Simulation summary

polar o-Hf₀.₅Zr₀.₅O₂ with 3.12% of the cations replaced by Ca and 1.56% of the O sites left vacant as compensation, stress-free, one quasi-random Zr16Hf15CaO63 cell, uniform polarization reversal with the polar and spacer layers swapping roles by r2SCAN+rVV10 (remark: the band's highest image may be no saddle; another path to the same state is lower) => VTS per cation 36.43 Å³, theoretical band gap (at the transition state) 4.10 eV
wurtzite GaN doped with Zr (12.5% of cation sites), charge-compensated by cation vacancies (4.17% of cation sites), stress-free, one quasi-random Ga40Zr6N48 cell, uniform polarization reversal through the layered hexagonal structure by r2SCAN+rVV10 => VTS per cation 22.95 Å³, transition-state c/a ratio 1.402, theoretical band gap (at the transition state) 1.95 eV
non-polar orthorhombic (Pbcn) HfO2 with Zn on 9.38% of the cation sites and compensating vacancies on 4.69% of the O sites, stress-free, one quasi-random Hf29Zn3O61 cell by r2SCAN+rVV10 => cell volume normalized per cation site 36.20 Å³
wurtzite AlN with 33.3% La on the cation sublattice, (0001) film at -3% biaxial strain, one quasi-random Al32La16N48 cell by r2SCAN+rVV10 => cell volume normalized per cation site 25.77 Å³, lattice parameter ratio c/a 1.692, mean dimensionless internal parameter, u 0.3725, average in-plane stress (positive = tensile, negative = compressive) -7.5 GPa